formula, system, theory, remark, result
interstitial H near the Si(001)/Si₄O₅N₂ interface, "1.3 Å into the Si from interface 1, bonded to 1 Si at charge +1, bonded to 1 Si at charge -1", DFT-HSE06, one site in one model; one charge is only metastable; includes a wider rearrangement of the stack; a lower state of another sort isn't counted; not converged with the cell's size; its depth differs with its charge; this method missed its lab check, "0/-1 CTL with respect to the VBM of Si -0.23 eV; E_CBM(Si) − ε(0/-1) 1.35 eV; 0/-1 CTL referenced to the VBM of amorphous Si₄O₅N₂ 2.27 eV; Ec − E(0/-1), amorphous Si₄O₅N₂ 3.73 eV"
amorphous In-Ga-Zn oxide (In:Ga:Zn = 1:3:2), "O atom (bonded to 2 Ga and 1 Zn; 2.86 Å from the defect) at an O vacancy holding two H (charge +2; as one H on metal and a hydroxyl; the missing O was bonded to 2 Ga and 1 Zn; nearest metals Ga at 1.9 Å, Ga at 2.0 Å, Zn at 2.9 Å, Ga at 3.3 Å and Ga at 3.3 Å)", HSE06 on r2SCAN geometries, such values missed their lab check; a learned potential made the glass, NQCC C_Q for ¹⁷O 5.50 MHz
Mo(110) with 0.9 O/nm² on the terrace, "etch step *Mo + *O → MoO(g) (the Mo is an adatom, and takes O from the terrace), 1.12 nm² cell", transition-state theory on RPBE//r2SCAN+rVV10, not checked against measurements; a higher saddle may lie on the way; the products lie above the transition state, "base-10 logarithm of the rate constant over the barrier, in s⁻¹, at 25 °C -3.4; base-10 logarithm of the rate constant over the barrier, in s⁻¹, at 250 °C 3.5; base-10 logarithm of the rate constant over the barrier, in s⁻¹, at 600 °C 7.1"
fifth transition state in the aqueous cleavage of the Ge-O bond of GeF3-OSiH3 (a cluster model of SiGe's oxide) by HCl, "3 further explicit waters, etchant at 1 mol/L, its parts already together, associative path; at this point: Ge-O breaks", B3LYP-D4/C-PCM, -, germanium–oxygen separation along the bond to the leaving group 2.984 angstrom; imaginary frequency magnitude 48 cm-1